At the r2SCAN level, a neutral B interstitial in Y2SiSe [P4/mmm] (32-atom cell) shows a density of states within about 0.4 eV of the Fermi energy of 0.248 states/eV per atom. At the PBEsol level, a BaSn2O3(110) slab [C2/c] (5.0 Å thick) shows a VBM depth below vacuum of 4.69 eV. At the AM05 level, Ir substituting for Co (12-fold site) in Co4N [Pm-3m] (1 in 32) (remark: doubtful: it includes the strain energy of another functional's geometry) shows an energy of substitution of 0.48 eV. According to PBEsol, a neutral Ge vacancy (site 2 of 2) in TiGe3O8 [P2/m] (48-atom cell) (remark: doubtful: the moment doesn't fit the electron count, so bands are partly filled on this k-mesh) has a M_tot per cell of 3.471 μB and a maximum local spin moment of 0.397 μB.